Q: What does HISS give for SnGe3SeTe3 (Pm)?
A: The calculated minimum vertical band gap is 0.990 eV.